Relaxed structures from a DFT study of these cases:
- an S vacancy with added 2 H near the interface of amorphous Al2O3 on monolayer MoS2
- an S vacancy near the interface of amorphous Al2O3 on monolayer MoS2

They can include metastable forms and reference structures, such as a clean host or a free molecule. Learned potentials proposed many of the starting structures, and made any amorphous part.

A periodic cell (Al60H10Mo16O94S31, charge -2), relaxed in r2SCAN+rVV10:
211
Lattice="12.6898 0 0 0 10.9897 0 0 0 19.6064" pbc="T T T"
S 3.726 7.149 1.427
S 3.724 1.635 1.538
S 2.135 4.424 1.533
S 5.323 4.365 1.51
S 0.481 7.191 1.487
S 2.132 9.879 1.533
S 5.36 9.938 1.49
S 0.533 1.672 1.633
S 6.9 1.675 1.571
S 10.056 1.688 1.581
S 8.467 4.429 1.577
S 11.649 4.433 1.558
S 6.866 7.166 1.559
S 10.023 7.181 1.571
S 8.48 9.93 1.559
S 11.593 9.93 1.573
Mo 5.228 6.173 3.026
Mo 2.095 6.353 2.995
Mo 3.828 8.959 2.996
Mo 2.149 0.713 3.102
Mo 5.312 0.728 3.105
Mo 8.474 0.757 3.132
Mo 11.629 0.755 3.143
Mo 0.558 3.536 3.118
Mo 3.758 3.477 3.077
Mo 6.879 3.502 3.128
Mo 10.066 3.527 3.129
Mo 8.446 6.26 3.121
Mo 11.642 6.278 3.1
Mo 0.493 8.97 3.083
Mo 6.882 9.032 3.099
Mo 10.041 9.016 3.138
H 3.714 7.183 3.91
S 3.723 1.647 4.64
S 2.195 4.529 4.602
S 11.672 4.468 4.645
S 6.77 7.156 4.638
S 2.197 9.78 4.576
S 0.568 1.665 4.668
S 6.877 1.662 4.689
S 10.058 1.695 4.684
S 5.254 4.438 4.678
S 8.464 4.434 4.684
S 0.594 7.182 4.663
S 10.041 7.18 4.68
S 5.284 9.853 4.671
S 8.454 9.915 4.69
S 11.653 9.907 4.682
H 2.005 2.955 6.351
H 2.083 10.698 6.486
H 8.253 7.04 6.739
H 8.939 1.685 6.958
H 4.199 1.951 6.96
O 2.043 2.739 7.298
O 11.301 3.544 7.357
O 2.252 10.949 7.422
O 4.771 2.021 7.748
O 11.589 6.631 7.702
O 8.455 6.943 7.689
O 10.458 9.205 7.705
O 12.28 0.676 7.829
O 9.36 1.6 7.823
O 0.688 8.94 7.861
O 6.625 4.577 8.042
Al 11.12 2.026 8.084
O 3.797 4.801 8.085
Al 11.928 4.935 8.095
O 1.004 5.389 8.059
Al 1.265 1.335 8.18
Al 10.155 7.592 8.165
Al 11.93 9.911 8.199
Al 0.686 7.183 8.253
O 2.678 7.609 8.285
Al 5.211 3.693 8.399
Al 2.429 9.403 8.414
O 4.56 9.894 8.403
Al 2.112 4.11 8.475
Al 7.098 6.114 8.587
O 5.57 7.138 8.569
Al 5.199 0.537 8.714
Al 3.902 6.448 8.723
O 6.807 1.11 9.118
O 0.462 2.805 9.234
Al 8.535 1.439 9.4
Al 5.509 8.723 9.354
O 2.326 1.162 9.607
O 11.528 4.862 9.844
O 10.778 1.961 9.868
O 10.055 7.251 9.885
O 0.2 7.344 9.986
O 11.976 9.939 9.998
O 2.597 3.791 10.131
O 9.314 0.064 10.187
O 5.194 3.375 10.158
O 6.86 9.37 10.234
O 2.117 9.701 10.195
O 7.556 6.233 10.303
O 4.817 0.578 10.474
O 3.664 6.18 10.487
Al 1.581 2.421 10.635
O 7.978 2.601 10.635
Al 11.761 3.279 10.618
Al 11.494 6.431 10.732
Al 11.156 0.318 10.792
Al 3.077 0.185 10.91
Al 6.172 1.943 10.867
O 4.62 8.587 10.864
Al 0.535 8.88 10.881
Al 3.955 4.472 11.093
Al 8.194 10.119 11.105
Al 8.909 7.179 11.314
O 0.076 0.993 11.358
Al 3.394 7.575 11.605
Al 5.581 9.955 11.748
O 0.465 3.289 11.826
Al 6.81 5.636 11.779
O 9.145 8.865 11.864
O 6.998 0.207 11.984
O 10.538 3.541 12.004
O 2.566 1.696 12.103
Al 8.815 3.155 12.057
O 10.209 6.245 12.089
O 1.74 7.968 12.105
O 12.546 5.738 12.244
O 5.284 4.982 12.262
O 12.034 8.456 12.315
O 3.862 10.377 12.378
O 10.607 10.871 12.497
O 5.817 2.316 12.622
O 2.855 4.392 12.607
O 7.679 4.343 12.663
O 7.715 6.825 12.729
Al 0.706 1.589 12.89
Al 0.988 4.465 13.086
Al 10.93 4.952 13.073
Al 0.457 7.2 13.123
Al 10.55 9.16 13.057
O 8.78 1.827 13.187
O 6.169 9.04 13.179
O 4.007 7.152 13.255
Al 7.041 1.279 13.622
Al 3.185 2.737 13.622
O 1.373 0.066 13.742
Al 10.285 1.092 13.707
Al 6.018 3.851 13.723
Al 3.111 10.829 13.843
Al 3.413 5.607 13.982
O 11.964 1.599 14.068
O 1.45 2.88 14.124
Al 8.094 5.745 14.084
O 1.569 5.897 14.119
Al 4.893 8.382 14.174
O 12.166 4.38 14.306
O 9.615 4.803 14.289
O 4.266 3.937 14.523
O 9.438 8.661 14.474
O 3.731 1.296 14.609
O 12.124 7.181 14.664
O 6.838 2.643 14.812
O 6.534 5.291 14.763
Al 7.474 9.17 14.77
O 6.935 10.928 14.799
O 3.639 9.504 14.9
O 11.661 9.783 14.875
Al 0.247 10.947 15.077
O 9.746 0.477 15.215
Al 12.558 2.845 15.387
O 6.014 8.296 15.511
Al 0.025 5.659 15.668
O 3.723 6.043 15.702
O 8.428 6.582 15.705
Al 10.067 7.173 15.786
Al 9.86 4.376 16.029
Al 12.529 8.38 15.998
Al 10.027 9.844 16.026
O 1.15 9.598 16.071
O 0.48 1.292 16.241
O 10.768 2.854 16.225
Al 4.064 1.437 16.37
Al 4.229 4.456 16.448
O 10.967 5.708 16.374
O 8.244 9.654 16.427
O 0.636 4.132 16.499
Al 2.863 9.556 16.491
Al 6.956 2.773 16.585
Al 7.018 5.515 16.56
O 0.96 6.981 16.65
Al 7.047 0.04 16.664
Al 9.824 1.429 16.698
O 3.269 2.949 16.761
O 8.277 4.152 16.75
O 10.885 8.381 16.76
O 5.713 1.33 16.853
O 5.825 4.11 16.998
Al 2.675 6.675 17.014
O 2.974 0.216 17.149
O 8.13 1.471 17.137
Al 5.555 8.114 17.21
O 3.625 8.188 17.311
O 10.579 0.026 17.454
Al 1.935 3.764 17.614
O 6.263 6.652 17.639
Al 1.339 0.799 17.691
O 5.947 9.808 17.716
O 2.93 5.168 17.865
H 11.318 10.839 18.072
O 0.359 10.67 18.533
O 1.464 2.356 18.572
H 5.654 10.132 18.584
H 0.592 10.281 19.384
H 1.08 2.32 19.487

A periodic cell (Al60H10Mo16O94S31, charge -1, net moment 1 μB), relaxed in r2SCAN+rVV10:
211
Lattice="12.6898 0 0 0 10.9897 0 0 0 19.6064" pbc="T T T"
S 3.639 7.187 1.395
S 3.635 1.686 1.509
S 6.806 1.719 1.531
S 9.97 1.717 1.549
S 2.02 4.421 1.482
S 5.213 4.445 1.491
S 8.374 4.466 1.541
S 11.549 4.459 1.522
S 0.417 7.218 1.466
S 6.812 7.213 1.504
S 9.947 7.216 1.536
S 2.058 9.922 1.51
S 5.263 9.973 1.468
S 8.402 9.968 1.527
S 0.427 1.698 1.6
S 11.524 9.954 1.551
Mo 3.618 3.536 3.046
Mo 2.035 6.288 2.95
Mo 5.184 6.315 3.008
Mo 3.732 8.987 2.975
Mo 2.06 0.765 3.068
Mo 5.223 0.775 3.07
Mo 8.382 0.799 3.096
Mo 11.543 0.782 3.118
Mo 0.454 3.556 3.091
Mo 6.782 3.55 3.086
Mo 9.969 3.558 3.095
Mo 8.364 6.298 3.091
Mo 11.56 6.301 3.062
Mo 0.443 9.007 3.059
Mo 9.964 9.045 3.107
Mo 6.808 9.057 3.065
H 3.504 7.169 3.895
S 0.476 1.697 4.646
S 3.636 1.696 4.602
S 6.78 1.712 4.648
S 2.079 4.53 4.597
S 5.163 4.514 4.609
S 8.365 4.467 4.65
S 11.566 4.498 4.617
S 0.526 7.185 4.599
S 6.721 7.223 4.633
S 9.969 7.207 4.645
S 2.12 9.842 4.551
S 5.205 9.89 4.633
S 9.963 1.727 4.653
S 11.579 9.929 4.653
S 8.374 9.956 4.654
H 1.971 2.945 6.373
H 2.079 10.687 6.506
H 8.297 7.02 6.755
H 8.991 1.762 6.98
H 3.918 2.024 7.274
O 2.125 2.7 7.3
O 11.364 3.527 7.342
O 2.283 10.938 7.43
O 11.62 6.62 7.694
O 8.489 6.921 7.704
O 10.498 9.187 7.691
O 12.315 0.664 7.832
O 9.404 1.62 7.84
O 4.752 2.014 7.782
O 0.725 8.927 7.854
O 6.645 4.563 8.04
Al 11.17 2.026 8.111
O 3.817 4.777 8.106
Al 11.959 4.927 8.099
O 1.036 5.372 8.057
Al 1.294 1.315 8.206
Al 10.191 7.581 8.18
Al 11.964 9.893 8.207
Al 0.727 7.171 8.266
O 2.707 7.59 8.291
Al 5.239 3.678 8.435
Al 2.475 9.388 8.429
O 4.571 9.878 8.414
Al 2.123 4.082 8.51
Al 7.123 6.095 8.603
O 5.596 7.122 8.574
Al 5.207 0.527 8.728
Al 3.927 6.425 8.741
O 6.817 1.115 9.089
O 0.523 2.804 9.219
Al 8.538 1.424 9.395
Al 5.536 8.708 9.362
O 2.374 1.149 9.613
O 11.559 4.857 9.844
O 10.849 1.954 9.888
O 10.086 7.243 9.896
O 0.229 7.334 9.989
O 12.007 9.925 10
O 9.344 0.065 10.179
O 5.233 3.376 10.192
O 2.631 3.77 10.158
O 6.89 9.369 10.226
O 2.147 9.689 10.202
O 7.581 6.219 10.315
O 4.851 0.56 10.492
O 3.69 6.167 10.503
O 8.001 2.584 10.637
Al 11.784 3.291 10.644
Al 1.612 2.396 10.653
Al 11.524 6.428 10.747
Al 11.202 0.311 10.799
Al 3.107 0.168 10.929
Al 6.197 1.931 10.889
O 4.652 8.573 10.872
Al 0.567 8.868 10.893
Al 3.984 4.463 11.118
Al 8.227 10.114 11.103
Al 8.935 7.17 11.327
O 0.143 0.964 11.357
Al 3.423 7.567 11.618
O 0.49 3.272 11.832
Al 6.833 5.628 11.795
Al 5.612 9.949 11.752
O 9.173 8.86 11.867
O 7.028 0.205 11.979
O 10.558 3.54 12.012
O 2.602 1.679 12.116
Al 8.836 3.144 12.061
O 10.238 6.239 12.099
O 1.767 7.958 12.113
O 12.575 5.724 12.247
O 5.307 4.979 12.289
O 12.059 8.438 12.315
O 3.89 10.356 12.389
O 10.644 10.862 12.495
O 5.842 2.303 12.64
O 2.882 4.378 12.625
O 7.702 4.33 12.672
O 7.743 6.816 12.742
Al 0.742 1.567 12.901
Al 1.015 4.45 13.095
Al 10.952 4.948 13.086
Al 0.486 7.186 13.13
Al 10.579 9.15 13.062
O 8.808 1.816 13.191
O 6.202 9.034 13.181
O 4.031 7.144 13.266
Al 7.072 1.27 13.633
Al 3.215 2.723 13.636
Al 10.312 1.079 13.708
Al 6.048 3.84 13.739
O 1.403 0.048 13.754
Al 3.141 10.814 13.854
Al 3.443 5.597 13.992
O 11.992 1.583 14.067
O 1.477 2.865 14.131
Al 8.12 5.738 14.1
O 1.595 5.886 14.128
Al 4.925 8.375 14.174
O 12.192 4.368 14.309
O 9.64 4.797 14.301
O 4.297 3.921 14.538
O 9.464 8.65 14.478
O 3.759 1.28 14.621
O 12.149 7.167 14.669
O 6.872 2.632 14.826
O 6.563 5.278 14.782
Al 7.505 9.157 14.77
O 6.962 10.916 14.803
O 3.67 9.49 14.91
O 11.689 9.766 14.875
Al 0.27 10.934 15.081
O 9.773 0.461 15.215
Al 12.58 2.833 15.387
O 6.047 8.272 15.508
Al 0.052 5.648 15.672
O 3.751 6.025 15.715
O 8.456 6.573 15.721
Al 10.097 7.159 15.795
Al 9.888 4.365 16.039
Al 12.555 8.369 16.001
Al 10.049 9.829 16.03
O 1.172 9.593 16.093
O 0.502 1.282 16.242
O 10.795 2.841 16.227
Al 4.096 1.421 16.378
Al 4.267 4.438 16.448
O 10.998 5.696 16.385
O 8.268 9.64 16.433
O 0.659 4.12 16.5
Al 2.89 9.539 16.496
Al 6.989 2.764 16.598
Al 7.051 5.506 16.577
Al 7.077 0.03 16.662
Al 9.85 1.416 16.695
O 0.987 6.971 16.656
O 3.302 2.935 16.771
O 8.308 4.143 16.771
O 10.913 8.37 16.768
O 5.743 1.318 16.87
O 5.856 4.1 17.019
Al 2.701 6.659 17.019
O 8.159 1.458 17.146
O 3.005 0.2 17.165
Al 5.583 8.098 17.204
O 3.652 8.174 17.322
O 10.597 0.013 17.461
Al 1.962 3.753 17.602
Al 1.366 0.785 17.68
O 6.297 6.646 17.66
O 5.969 9.797 17.706
O 2.948 5.157 17.884
H 11.349 10.833 18.064
H 5.593 10.164 18.519
O 0.358 10.696 18.548
O 1.501 2.344 18.57
H 1.027 2.327 19.435
H 0.621 10.252 19.361

A periodic cell (Al60H10Mo16O94S31, charge +1, net moment 1 μB), relaxed in r2SCAN+rVV10:
211
Lattice="12.6898 0 0 0 10.9897 0 0 0 19.6064" pbc="T T T"
S 4.593 6.258 1.349
S 3.02 3.534 1.445
S 6.193 3.492 1.41
S 7.79 6.243 1.399
S 1.397 6.272 1.433
S 6.149 8.992 1.444
S 4.595 0.746 1.469
S 7.762 0.745 1.468
S 1.448 0.754 1.532
S 10.938 0.76 1.492
S 9.36 3.493 1.468
S 12.516 3.517 1.494
S 10.938 6.254 1.469
S 3.026 9.004 1.462
S 9.354 9.009 1.456
S 12.52 9.003 1.497
Mo 3.009 5.424 2.938
Mo 6.183 5.368 2.91
Mo 1.444 2.621 3.024
Mo 4.613 2.61 2.993
Mo 7.758 2.593 3.01
Mo 10.937 2.589 3.047
Mo 9.344 5.335 3.013
Mo 12.535 5.36 3.035
Mo 4.585 8.014 2.984
Mo 1.436 8.081 3.025
Mo 7.749 8.07 2.98
Mo 10.924 8.08 3.029
Mo 6.173 10.816 3.027
Mo 9.344 10.828 3.036
Mo 3.034 10.819 3.053
Mo 12.519 10.836 3.05
H 4.589 6.241 3.905
S 3.064 3.614 4.508
S 6.164 3.581 4.529
S 7.704 6.254 4.536
S 1.429 0.778 4.575
S 4.611 0.781 4.582
S 7.75 0.76 4.585
S 10.925 0.756 4.606
S 9.334 3.507 4.583
S 12.546 3.52 4.581
S 1.474 6.275 4.583
S 10.92 6.251 4.581
S 3.044 8.936 4.584
S 6.154 8.931 4.551
S 9.318 8.981 4.571
S 12.521 8.99 4.589
H 2.254 2.942 6.354
H 1.987 10.741 6.556
H 8.359 6.902 6.769
H 9.088 2.316 7.144
O 2.16 2.749 7.301
O 11.328 3.675 7.327
O 2.313 10.988 7.432
H 3.828 2.122 7.451
O 10.516 9.285 7.649
O 11.619 6.744 7.714
O 8.504 6.965 7.728
O 12.334 0.76 7.821
O 4.737 2.086 7.809
O 9.458 1.823 7.886
O 0.736 9.022 7.871
O 6.624 4.643 8.052
O 3.791 4.84 8.133
Al 11.94 5.051 8.122
O 1.022 5.461 8.073
Al 1.321 1.373 8.205
Al 11.278 2.193 8.197
Al 10.187 7.701 8.211
Al 11.968 9.992 8.218
Al 0.734 7.268 8.313
O 2.697 7.661 8.316
O 4.557 9.943 8.449
Al 5.221 3.751 8.48
Al 2.074 4.138 8.536
Al 2.497 9.458 8.473
Al 7.111 6.169 8.642
O 5.577 7.191 8.611
Al 5.198 0.598 8.765
Al 3.903 6.488 8.782
O 6.805 1.207 9.096
O 0.527 2.878 9.13
Al 8.519 1.543 9.394
Al 5.518 8.773 9.416
O 2.373 1.228 9.624
O 11.519 4.984 9.862
O 10.056 7.388 9.922
O 10.908 2.075 9.967
O 0.211 7.44 10.017
O 11.993 10.026 10.002
O 9.338 0.189 10.169
O 5.191 3.454 10.226
O 2.567 3.843 10.194
O 2.144 9.771 10.233
O 7.562 6.318 10.348
O 6.874 9.462 10.253
O 4.838 0.632 10.524
O 3.643 6.252 10.538
Al 1.532 2.45 10.653
O 7.971 2.692 10.652
Al 11.213 0.414 10.819
Al 11.67 3.476 10.75
Al 11.485 6.57 10.78
Al 6.173 2.016 10.919
O 4.638 8.644 10.932
Al 0.552 8.976 10.921
Al 3.087 0.262 10.966
Al 8.216 10.24 11.106
Al 3.926 4.546 11.15
O 0.202 1.011 11.361
Al 8.89 7.303 11.358
Al 3.388 7.645 11.667
O 0.417 3.353 11.832
Al 6.786 5.746 11.821
Al 5.593 10.049 11.787
O 9.139 8.988 11.898
O 7.008 0.308 11.997
O 2.576 1.782 12.141
Al 8.763 3.257 12.096
O 10.468 3.697 12.068
O 10.193 6.38 12.123
O 1.731 8.054 12.152
O 5.266 5.074 12.296
O 12.519 5.823 12.258
O 12.018 8.541 12.32
O 3.867 10.458 12.436
O 10.626 10.979 12.497
O 5.816 2.397 12.663
O 7.643 4.447 12.718
O 2.815 4.494 12.664
O 7.686 6.934 12.774
Al 0.711 1.648 12.924
Al 0.941 4.545 13.104
Al 10.879 5.104 13.136
Al 0.425 7.288 13.147
Al 10.55 9.266 13.1
O 8.76 1.928 13.219
O 6.16 9.138 13.226
O 3.967 7.228 13.351
Al 3.154 2.815 13.636
Al 10.263 1.179 13.717
Al 7.029 1.372 13.664
Al 6.028 3.944 13.726
O 1.363 0.143 13.79
Al 3.1 10.927 13.892
O 11.944 1.678 14.07
O 1.417 2.967 14.136
Al 3.321 5.704 14.057
Al 8.037 5.878 14.154
O 1.5 5.995 14.157
Al 4.862 8.498 14.204
O 12.118 4.468 14.317
O 9.573 4.966 14.349
O 4.276 3.997 14.514
O 9.395 8.764 14.506
O 3.678 1.402 14.683
O 12.039 7.258 14.669
O 6.884 0.034 14.829
O 6.484 5.384 14.84
Al 7.432 9.255 14.792
O 6.826 2.746 14.857
O 11.637 9.854 14.854
O 3.61 9.604 14.958
Al 0.2 0.05 15.091
O 9.711 0.545 15.215
Al 12.521 2.94 15.389
O 5.972 8.348 15.539
Al 12.679 5.755 15.684
O 8.382 6.708 15.773
Al 10.049 7.253 15.8
O 3.569 5.969 15.855
Al 12.478 8.476 15.994
Al 9.845 4.472 16.069
Al 9.951 9.92 16.051
O 10.732 2.935 16.227
O 1.083 9.721 16.155
O 0.426 1.389 16.252
Al 4.353 4.436 16.289
Al 4.008 1.537 16.44
O 10.946 5.799 16.429
O 0.608 4.221 16.484
Al 2.806 9.629 16.527
O 8.174 9.745 16.466
Al 6.962 2.88 16.625
Al 7.025 5.641 16.641
O 0.897 7.107 16.644
Al 6.997 0.143 16.674
Al 9.782 1.512 16.686
O 8.274 4.262 16.819
O 10.846 8.482 16.779
O 5.666 1.44 16.912
O 3.283 3.112 16.852
O 5.843 4.213 17.089
O 2.92 0.305 17.233
O 8.097 1.561 17.161
Al 2.565 6.721 17.151
Al 5.503 8.199 17.23
O 3.565 8.249 17.352
O 10.487 0.109 17.485
Al 1.892 3.921 17.63
Al 1.257 0.884 17.698
O 6.255 6.776 17.736
O 5.861 9.922 17.709
H 11.288 10.952 18.032
O 2.538 5.383 18.241
H 5.315 10.39 18.351
O 1.384 2.467 18.569
O 0.188 10.864 18.582
H 0.362 10.119 19.16
H 0.769 2.591 19.31

A periodic cell (Al60H10Mo16O94S31, charge -2), relaxed in r2SCAN+rVV10:
211
Lattice="12.6898 0 0 0 10.9897 0 0 0 19.6064" pbc="T T T"
S 3.715 1.704 1.524
S 2.111 4.415 1.503
S 5.296 4.465 1.546
S 11.636 4.487 1.548
S 0.501 7.244 1.485
S 3.733 7.207 1.489
S 2.109 9.969 1.507
S 5.371 9.997 1.493
S 0.505 1.718 1.623
S 10.057 1.742 1.571
S 6.901 1.752 1.554
S 8.463 4.493 1.569
S 6.891 7.233 1.567
S 10.033 7.24 1.567
S 8.489 9.986 1.558
S 11.605 9.97 1.583
Mo 2.106 6.273 2.992
Mo 3.769 9.077 2.997
Mo 2.136 0.785 3.093
Mo 5.309 0.811 3.084
Mo 8.474 0.822 3.12
Mo 11.628 0.802 3.139
Mo 3.704 3.529 3.078
Mo 0.534 3.57 3.115
Mo 6.873 3.572 3.119
Mo 10.059 3.583 3.119
Mo 5.276 6.304 3.082
Mo 8.462 6.32 3.125
Mo 11.651 6.332 3.089
Mo 0.537 9.038 3.088
Mo 6.906 9.078 3.101
Mo 10.049 9.062 3.139
H 3.543 6.454 4.051
H 4.285 7.762 4.068
S 3.714 1.706 4.631
S 2.139 4.511 4.624
S 11.655 4.524 4.642
S 0.628 7.211 4.633
S 2.184 9.871 4.599
S 5.286 9.962 4.632
S 0.556 1.717 4.673
S 6.871 1.733 4.673
S 10.058 1.75 4.674
S 5.256 4.498 4.66
S 8.462 4.486 4.68
S 6.831 7.23 4.675
S 10.068 7.227 4.68
S 8.463 9.983 4.687
S 11.665 9.952 4.681
H 2.023 10.717 6.556
H 8.284 7.027 6.767
H 8.812 1.578 6.929
H 3.152 2.314 7.295
O 11.338 3.497 7.314
O 2.197 2.644 7.373
O 2.198 10.936 7.491
O 11.623 6.535 7.737
O 8.491 6.914 7.712
O 10.505 9.135 7.726
O 12.253 0.652 7.827
O 9.295 1.545 7.76
O 4.691 2.074 7.804
O 0.695 8.891 7.894
Al 11.05 1.981 8.017
O 6.66 4.574 8.032
O 3.884 4.842 8.049
O 1.053 5.339 8.06
Al 1.235 1.351 8.244
Al 11.99 4.827 8.159
Al 10.204 7.52 8.19
Al 11.953 9.884 8.233
Al 0.705 7.129 8.283
O 2.704 7.595 8.307
Al 5.259 3.635 8.389
Al 2.254 4.117 8.386
O 4.537 9.934 8.412
Al 2.443 9.39 8.451
Al 7.112 6.103 8.605
O 5.61 7.171 8.569
Al 5.157 0.639 8.681
Al 3.957 6.458 8.738
O 6.816 1.107 9.151
O 0.449 2.763 9.254
Al 5.502 8.766 9.342
Al 8.563 1.443 9.409
O 2.253 1.125 9.695
O 10.64 1.944 9.776
O 11.555 4.738 9.893
O 10.084 7.175 9.902
O 0.197 7.291 10.01
O 11.998 9.949 10.04
O 2.674 3.832 10.079
O 9.287 0.009 10.178
O 5.268 3.447 10.201
O 2.111 9.667 10.232
O 7.561 6.212 10.324
O 6.85 9.364 10.25
O 4.814 0.591 10.489
O 3.717 6.194 10.502
Al 1.67 2.523 10.619
O 7.995 2.587 10.66
Al 11.787 3.076 10.656
Al 11.507 6.32 10.739
Al 11.041 0.276 10.785
Al 3.089 0.17 10.926
Al 6.185 1.952 10.857
O 4.607 8.612 10.854
Al 0.529 8.831 10.9
Al 4.009 4.492 11.101
Al 8.178 10.085 11.126
Al 8.924 7.125 11.318
O 12.457 1.202 11.388
Al 3.396 7.591 11.603
Al 5.582 9.967 11.739
O 0.546 3.327 11.822
Al 6.815 5.619 11.801
O 9.145 8.815 11.847
O 7.009 0.191 12.008
O 10.566 3.453 12.05
O 2.541 1.693 12.11
Al 8.825 3.134 12.08
O 10.206 6.169 12.095
O 1.735 7.942 12.119
O 5.287 5.001 12.332
O 12.547 5.724 12.274
O 12.035 8.448 12.346
O 3.863 10.371 12.395
O 10.541 10.826 12.518
O 5.818 2.305 12.631
O 2.88 4.384 12.608
O 7.684 4.322 12.683
O 7.73 6.801 12.752
Al 0.67 1.631 12.863
Al 10.523 9.12 13.048
Al 1.011 4.475 13.103
Al 10.94 4.894 13.084
Al 0.453 7.188 13.143
O 8.77 1.814 13.216
O 6.178 9.035 13.171
O 4.004 7.167 13.256
Al 7.037 1.262 13.625
Al 3.18 2.728 13.628
O 1.334 0.061 13.682
Al 10.279 1.077 13.712
Al 6.025 3.832 13.738
Al 3.077 10.821 13.839
Al 3.446 5.604 13.971
O 11.961 1.579 14.095
O 1.449 2.88 14.138
Al 8.107 5.714 14.099
O 1.589 5.894 14.134
Al 4.894 8.395 14.162
O 12.178 4.369 14.328
O 9.624 4.764 14.308
O 4.271 3.914 14.54
O 9.439 8.639 14.479
O 3.702 1.279 14.619
O 12.122 7.17 14.687
O 6.831 2.62 14.831
O 6.549 5.265 14.792
Al 7.474 9.156 14.762
O 6.929 10.912 14.808
O 3.637 9.505 14.898
O 11.661 9.778 14.912
Al 0.232 10.964 15.05
O 9.747 0.467 15.229
Al 12.565 2.84 15.4
O 6.014 8.276 15.5
Al 0.028 5.654 15.687
O 3.745 6.029 15.703
O 8.449 6.553 15.721
Al 10.085 7.156 15.793
Al 12.531 8.392 16.003
Al 10.028 9.832 16.034
Al 9.867 4.361 16.05
O 1.161 9.608 16.061
O 0.5 1.286 16.238
O 10.779 2.841 16.256
Al 4.068 1.42 16.37
Al 4.248 4.436 16.433
O 10.976 5.693 16.397
O 8.243 9.635 16.428
O 0.641 4.127 16.517
Al 2.869 9.543 16.488
Al 6.96 2.758 16.599
Al 7.034 5.499 16.577
Al 7.052 0.026 16.66
Al 9.824 1.417 16.708
O 0.969 6.984 16.659
O 3.284 2.935 16.773
O 8.286 4.131 16.779
O 10.887 8.369 16.777
O 5.713 1.311 16.869
O 5.832 4.098 17.025
Al 2.685 6.66 17
O 2.99 0.197 17.17
O 8.129 1.453 17.153
Al 5.562 8.096 17.196
O 3.632 8.176 17.311
O 10.561 0.013 17.482
Al 1.95 3.754 17.609
Al 1.351 0.782 17.678
O 6.284 6.649 17.654
O 5.949 9.79 17.708
O 2.933 5.163 17.872
H 11.326 10.834 18.069
H 5.6 10.146 18.538
O 0.346 10.678 18.53
O 1.486 2.339 18.569
H 0.58 10.265 19.366
H 1.05 2.315 19.456
